DFT results

[DFT (PBE)] monoclinic Al2CuTi3 in P2/m: smallest first-neighbour distance of titanium = 2.727 Å, distance from titanium to the furthest atom in its first coordination sphere = 2.861 Å